Simulation summary

[GGA-PBEsol] ZrCuAl in No. 189 (remark: without LO-TO splitting): highest Γ-point phonon frequency = 342 1/cm